Calculated properties

At the DFT-LDA level, Hf$_{2}$TiVO$_{8}$ (hafnium titanium vanadium oxide) (Imm2) (remark: doubtful: it includes the strain energy of another functional's geometry) shows an E$_{mix}$ (ref. HfVO$_{4}$ and HfTiO$_{4}$, both I41md) of 20.49 meV atom⁻¹.